- Ir(111), with a quarter layer of O in fcc hollows (2×2), F atom (in a molecule with no bond to the surface; bonded to Cl; F-Cl 1.66 Å) of intact adsorbed ClF3, coverage 0.98 per nm²: r²SCAN ΔSCF on r²SCAN+rVV10 geometries (remark: not checked against measurements; partly dissociated, with a bond stretched by over 18%; at best metastable, as a reacted form is lower; a charge-transfer final state, so the main line may lie higher) F 1s core-electron binding energy (CEBE) shift vs. isolated ClF3 (F attached to Cl, 1.71 Å from the adjacent heavy atom), with the work function of the surface without adsorbate added -2.78 eV, final-state (screening) part of the F 1s shift (relative to F bonded to Cl in gaseous ClF3, 1.71 Å from its heavy neighbour, after adding the adsorbate-free surface's work function) -4.02 eV
- bare C54-TiSi2(001), F atom (bonded to B, and to Ti of the surface; one of 2 alike) of intact adsorbed BF3, coverage 0.64 per nm²: PBEsol ΔSCF on r²SCAN+rVV10 geometries (remark: not checked against measurements; the thin slab distorts; the surface is metastable, as it has a lower form) F 1s binding energy plus the adsorbate-free surface's work function minus the 1s binding energy of F bonded to B in gaseous BF3 -4.77 eV
- pristine Mo(110), F atom (in CF; bonded to C) of reacted CF2 (split into CF (on Mo) and F (on Mo)), adsorbed at an areal density of 0.89/nm²: RPBE ΔSCF on r²SCAN+rVV10 geometries (remark: not checked against measurements; other products may be lower) F 1s binding energy plus the adsorbate-free surface's work function minus the 1s binding energy of F bonded to C in gaseous CF2 -5.70 eV
- hydroxylated monoclinic HfO2 (-111) facet with 2.3 terminal OH and 2.3 μ-OH groups per nm², F atom (bonded to Hf of the surface) of reacted CF2 (split into CHF (with H from the slab, on O) and F (on Hf)), adsorbed at an areal density of 0.76/nm²: PBEsol ΔSCF on r²SCAN+rVV10 geometries (remark: not checked against measurements; other products may be lower) F 1s binding energy minus that of F bonded to C in gaseous CF2 -6.19 eV
- clean TiN(100), F atom (bonded to Mo, and to Ti of the surface; one of 4 alike) of intact adsorbed MoF6, adsorbed at an areal density of 0.86/nm²: PBEsol ΔSCF on r²SCAN+rVV10 geometries (remark: not checked against measurements) F 1s binding energy plus the adsorbate-free surface's work function minus the 1s binding energy of F bonded to Mo in gaseous MoF6 -5.69 eV
- clean RuAl(110), F atom (in C2H6FSi; bonded to Si, and to Ru of the surface) of reacted SiMe3F (split into C2H6FSi (on Ru) and CH3 (on Ru)), adsorbed at an areal density of 1.00/nm²: PBEsol ΔSCF on r²SCAN+rVV10 geometries (remark: not checked against measurements; other products may be lower) core-level F 1s binding-energy shift (relative to F bonded to Si in gaseous SiMe3F, after adding the adsorbate-free surface's work function) -1.91 eV
- bare Pnma-NiSi(010) (shortest cell edge along b), F atom (in F5W; bonded to W; F-W 1.89 Å) of reacted WF6 (split into F5W (on Si) and F (on Si)), adsorbed at an areal density of 0.89/nm²: PBEsol ΔSCF on r²SCAN+rVV10 geometries (remark: not checked against measurements; the thin slab distorts; the surface is metastable, as it has a lower form; other products may be lower) F 1s binding energy plus the adsorbate-free surface's work function minus the 1s binding energy of F bonded to W in gaseous WF6 -3.43 eV
- amorphous SiO2 with 4.1 Si-CH3 per nm², F atom (bonded to Si of the surface) of reacted ClF3 (split into ClF (with no bond to the surface), CH3F (with CH3 from the slab, with no bond to the surface) and F (on Si)), coverage 0.69 per nm²: PBEsol ΔSCF on r²SCAN+rVV10 geometries (remark: not checked against measurements; one small patch, and a learned potential made the glass; other products may be lower) core-level shift (CLS) of F 1s with respect to the mean over the distinct F atoms bound to Cl in the free ClF3 molecule -0.96 eV
- bare MgO(100), F atom (bonded to Mg of the surface; accepting an H bond from O) of reacted HF (split into F (on Mg) and H (on O)), coverage 0.71 per nm²: HSE06 ΔSCF on r²SCAN+rVV10 geometries (remark: not checked against measurements; other products may be lower) F 1s binding energy minus that of F bonded to H in gaseous HF -6.55 eV
- Si-terminated bare CoSi2(111) surface (outermost trilayer Si-Co-Si), F atom (bonded to C; one of 6 alike) of intact adsorbed hexafluoroacetylacetone (enol), adsorbed at an areal density of 0.91/nm²: RPBE ΔSCF on r²SCAN+rVV10 geometries (remark: not checked against measurements) core-level F 1s binding-energy shift (relative to F bonded to C in gaseous Hhfac, 1.34 Å from its heavy neighbour, after adding the adsorbate-free surface's work function) -2.07 eV
- a-Al2O3 (7.2 F/nm²), F atom (in F6Mo; bonded to Mo; one of 2 alike) of reacted MoF6 (turned into F6MoO (with O from the slab, on Al)), adsorbed at an areal density of 0.90/nm²: HSE06 ΔSCF on r²SCAN+rVV10 geometries (remark: not checked against measurements; one small patch, and a learned potential made the glass; the surface is metastable, as it has a lower form; other products may be lower; less sure, as electrons probably drifted into a level that the hole pulls down) F 1s binding energy minus that of F bonded to Mo in gaseous MoF6 -1.06 eV
- bare Rh(111), F atom (in F5Mo; bonded to Mo, and to Rh of the surface; F-Mo 1.94 Å, F-surface Rh 2.27 Å; one of 2 alike) of the adsorbed product of the step MoF6 → MoF5* + F*, coverage 1.01 per nm²: PBEsol ΔSCF on r²SCAN+rVV10 geometries (remark: not checked against measurements; the product may have lower forms) F 1s binding energy plus the adsorbate-free surface's work function minus the 1s binding energy of F bonded to Mo in gaseous MoF6 -3.96 eV
- pristine β-Ga2O3(010), F atom (in C5HF6O2; bonded to C; F-C 1.35 Å; one of 3 alike) of reacted hexafluoroacetylacetone (enol) (split into C5HF6O2 (on Ga and O) and H (on O)), adsorbed at an areal density of 0.73/nm²: PBEsol ΔSCF on r²SCAN+rVV10 geometries (remark: not checked against measurements; the surface is metastable, as it has a lower form; other products may be lower) ΔBE(F 1s) relative to F in gas-phase hfacH with F–C bond length 1.35 Å -1.11 eV
- Si(100)-(2×1), with one Cl on each dimer atom, F atom (bonded to Si of the surface; F-surface Si 1.60 Å) of reacted F2 (split into 2 × F (on Si)), coverage 0.85 per nm²: HSE06 ΔSCF on r²SCAN+rVV10 geometries (remark: not checked against measurements; other products may be lower) ΔBE(F 1s) vs. F bonded to F in F2(g) -5.72 eV
- clean AlN(10-10), F atom (bonded to Al of the surface; F-surface Al 1.68 Å) of reacted SF6 (split into F3S (on N) and 3 × F (on Al)), adsorbed at an areal density of 1.08/nm²: r²SCAN ΔSCF on r²SCAN+rVV10 geometries (remark: not checked against measurements; other products may be lower) F 1s binding energy minus that of F bonded to S in gaseous SF6 -6.17 eV, F 1s XPS shift due to initial-state effects, relative to S-bound F in SF6 vapor -4.63 eV, electronic relaxation part of the fluorine 1s XPS shift, referenced to F attached to S in SF6 vapour -1.54 eV
- pristine Al(111), F atom (in F5W; bonded to W, and to Al of the surface; one of 2 alike) of reacted WF6 (split into F5W (on Al) and F (on Al)), adsorbed at an areal density of 0.91/nm²: r²SCAN ΔSCF on r²SCAN+rVV10 geometries (remark: not checked against measurements; other products may be lower) F 1s binding energy plus the adsorbate-free surface's work function minus the 1s binding energy of F bonded to W in gaseous WF6 -4.57 eV, initial-state component of the F 1s binding energy shift with respect to F bound to W in gaseous WF6, vacuum-referenced by adding the adsorbate-free surface's work function -2.16 eV, core-hole screening part of the F 1s CLS relative to F bonded to W in an isolated WF6 molecule, with the pre-adsorption surface work function added to the binding energy -2.41 eV
- disilicon dinitride oxide (Cmc2_1, orthorhombic), defect pair of fluorine replacing oxygen and a vacancy on the oxygen sublattice, charge +1, atom: F with 2 Si at 1.78 to 1.79 Å, part of the defect: HSE06 ΔSCF on r²SCAN geometries (remark: such values missed their lab check, which had only other elements) ΔE_B(F 1s) relative to F_O (q = +1) -0.03 eV
- zinc-blende SiGe, defect pair of phosphorus replacing germanium and a fluorine interstitial, an ordered alloy, charge 0, atom: F with 1 Si at 1.77 Å, part of the defect: PBEsol ΔSCF on r²SCAN geometries (remark: such values missed their lab check, which had only other elements; one k-point can split like atoms by about 0.3 eV) F 1s XPS chemical shift vs. interstitial F (q = -1) 0.74 eV
- clean NiAl(110), F atom (in CF; bonded to C) of reacted CF2 (split into CF (on Al and Ni) and F (on Al)), adsorbed at an areal density of 1.08/nm²: RPBE ΔSCF on r²SCAN+rVV10 geometries (remark: not checked against measurements; other products may be lower) F 1s binding energy plus the adsorbate-free surface's work function minus the 1s binding energy of F bonded to C in gaseous CF2 -5.84 eV
- pristine Ru(0001), F atom (bonded to Ta; F-Ta 1.88 Å) of intact adsorbed TaF5, adsorbed at an areal density of 0.99/nm²: r²SCAN ΔSCF on r²SCAN+rVV10 geometries (remark: not checked against measurements; a charge-transfer final state, so the main line may lie higher) F 1s core-electron binding energy (CEBE) shift vs. isolated TaF5 (F attached to Ta, 1.84 Å from the adjacent heavy atom), with the work function of the surface without adsorbate added -4.40 eV, final-state (screening) part of the F 1s shift (relative to F bonded to Ta in gaseous TaF5, 1.84 Å from its heavy neighbour, after adding the adsorbate-free surface's work function) -2.61 eV
- diamond-cubic germanium, defect pair of a substitutional carbon impurity and a fluorine interstitial, at the measured lattice, charge -1, atom: F with 4 Ge at 2.11 to 2.58 Å and 1 C at 2.67 Å, part of the defect: r²SCAN ΔSCF (remark: such values missed their lab check, which had only other elements; one k-point can split like atoms by about 0.3 eV) F 1s XPS chemical shift vs. interstitial F (q = -1) 0.82 eV, initial-state component of the F 1s XPS chemical shift, referenced to the fluorine interstitial in the -1 charge state 0.76 eV, final-state component of the F 1s CLS (vs. F_i with q = -1) 0.06 eV
- wurtzite GaN (P63mc), As on N's site next to interstitial F, charge -1, atom: F with 3 Ga at 1.87 to 2.00 Å and 4 N at 2.27 to 2.40 Å, part of the defect: HSE06 ΔSCF on r²SCAN geometries (remark: such values missed their lab check, which had only other elements) ΔE_B(F 1s) relative to F_N (q = +2) -3.29 eV
- bare W(110), F atom (bonded to Hf, and to W of the surface; one of 3 alike) of intact adsorbed HfF4, coverage 0.88 per nm²: r²SCAN ΔSCF on r²SCAN+rVV10 geometries (remark: not checked against measurements) F 1s binding energy plus the adsorbate-free surface's work function minus the 1s binding energy of F bonded to Hf in gaseous HfF4 -2.85 eV, initial-state component of the F 1s binding energy shift with respect to F bound to Hf in gaseous HfF4, vacuum-referenced by adding the adsorbate-free surface's work function 0.30 eV, core-hole screening part of the F 1s CLS relative to F bonded to Hf in an isolated HfF4 molecule, with the pre-adsorption surface work function added to the binding energy -3.15 eV
- amorphous Si3N4 (NH2: 4.3 nm⁻², NH: 4.3 nm⁻²), F atom (in C2F3O2; bonded to C; one of 3 alike) of reacted CF3COOH (split into C2F3O2 (on Si) and H (on N)), adsorbed at an areal density of 0.86/nm²: r²SCAN ΔSCF on r²SCAN+rVV10 geometries (remark: not checked against measurements; one small patch, and a learned potential made the glass; the surface is metastable, as it has a lower form; other products may be lower) F 1s binding energy minus that of F bonded to C in gaseous CF3COOH -1.69 eV, F 1s XPS shift due to initial-state effects, relative to C-bound F in CF3COOH vapor -0.76 eV, electronic relaxation part of the fluorine 1s XPS shift, referenced to F attached to C in CF3COOH vapour -0.93 eV